orthorhombic Pd2Re (space group Cmcm, orthorhombic), lattice fixed to that of ReNi2; r²SCAN; average DOS within approximately ±0.2 eV of the Fermi level 0.533 states/eV per atom